Computed values

LDA gives a 2D sheet of P-AuBr (1 layer) an electron affinity χ of 3.6 eV. HSE06 gives a 2D sheet of PtS2 (P-3m1) (2 layers) an electron affinity χ of 4.6 eV.